LiFeO2 (#59) by r²SCAN+U → largest atomic moment 3.90 μB, magnetisation 0.00 T, lead of parallel spins over the best other order -97 meV per magnetic atom; vs experimental value: LiFeO2 (tetragonal, I41/amd): ordered moment = 4.5 μB (for Fe, 77 K)
KGdCu2As2 (P-3m1) by DFT-r2SCAN → largest atomic moment 7.05 μB, magnetisation 0.62 T, size of the spin polarisation at Fermi level 63 %, lead of parallel spins over the best other order 0.0 meV per magnetic atom
Sr2BiSb2 (#139) by DFT-r2SCAN → net magnetic moment 0.0 μB/atom
Sc6Ni16Si7 (#225) by DFT-r2SCAN → formation energy -0.8 eV/atom
AgGe2SbTe4 (#166) by DFT-r2SCAN → formation energy 0.0 eV/atom
BaFe(SO4)2 (#2) by PBEsol+U+V → d share of the valence-band top by PBEsol+U+V 13 %, mean U by linear response 8.04 eV, mean V to the ligands by linear response 1.35 eV
Ti3W2Si3 (#193) by DFT-PBE → formation energy -0.6 eV/atom
Li5Tc3O13 (#4), start: r²SCAN by GW (G0W0 from r²SCAN) → calculated band gap 3.0 eV
LaCoGe (#129) by DFT-PBE → density 7.18 g/cm³, energy above competing phases -27 meV/atom, cohesive energy 4.93 eV/atom, states at Fermi level 0.53 per eV per atom
MgCd(BF4)F3 (R-3) by DFT-HSE06 → calculated least direct gap 7.84 eV
CeLu (#166) by DFT-r2SCAN → formation energy 0.0 eV/atom
KNiO2 (#15) by r²SCAN+U → formation energy -1.2 eV/atom
NaLa2MnO6 (#14) by DFT-PBE → net magnetic moment 0.2 μB/atom
Rb2HgTe (#225) by DFT-r2SCAN → density 5.17 g/cm³, energy above competing phases 7 meV/atom, cohesive energy 1.96 eV/atom
LiTlZn2Se4 (#121) by r²SCAN+rVV10 → density 5.61 g/cm³, energy above competing phases 4 meV/atom, cohesive energy 3.04 eV/atom
LuZrRu6B (#216) by DFT-r2SCAN → net magnetic moment 0.0 μB/atom